Calculated properties

compound	case	functional	remark	result
thermal ALD of NiSi on Ni/Si-terminated NiSi(010) (axes b < a < c) from Ni(CO)4, then Si2Cl6, then H2	doses: 10 Pa for 2 s then 100 Pa for 10 s then 100 Pa for 10 s, with 5 s purges	a mean-field microkinetic model on r2SCAN+rVV10//rev-vdW-DF2 (worse than guessing on published processes)	this model missed its lab check; growth from the precursor alone may be false; the model has no sink for the precursor's carbon, so any that stays limits growth; saturation is unsure, as dense layers rebuild the surface; unlimited, CVD-like growth from an endless supply of gas, off the film's composition	net Ni deposition per ALD cycle at 100 °C 5.7 atoms/nm²; net Si deposition per ALD cycle at 100 °C 0.00 atoms/nm²
three-step CpNi(allyl)/O2/CH3OH thermal ALD process for Ni on a Ni(111) surface	doses: 10 Pa for 2 s then 100 Pa for 10 s then 100 Pa for 10 s, with 5 s purges	a mean-field microkinetic model on rev-vdW-DF2 (worse than guessing on published processes)	this model missed its lab check; may miss an oxide, with no Hubbard U; the model has no sink for the precursor's carbon, so any that stays limits growth; saturation is unsure, as dense layers rebuild the surface; no growth of Ni, with solid C favoured; that may be false, as this functional puts deposition too far uphill	net Ni deposition per ALD cycle at 100 °C 0.00 atoms/nm²